First-principles data

In$_{2}$SbTe in P4/mmm, No. 123 by r2SCAN -> mean atomic volume 29 Å^3/atom
Mo$_{2}$GaNiO$_{8}$ in P1, No. 1 by r²SCAN+U -> enthalpy of formation -1.9 eV/atom